K3Ta2NbO9 (space group P4/mmm) was studied in PBEsol, where its computed energy gap equals 1.59 eV.
HfTiSi4 (space group Amm2) (-1.5% biaxial strain in the (001) plane) was studied in PBE, where its computed energy gap equals 0.00 eV.
W3MoS3Se5 (space group P3m1) was studied in GFN1-xTB (tight binding), where its computed energy gap equals 0.91 eV.
GeHfN₈Si₄ (space group Pm) was studied in GFN1-xTB (tight binding), where its computed energy gap equals 2.02 eV.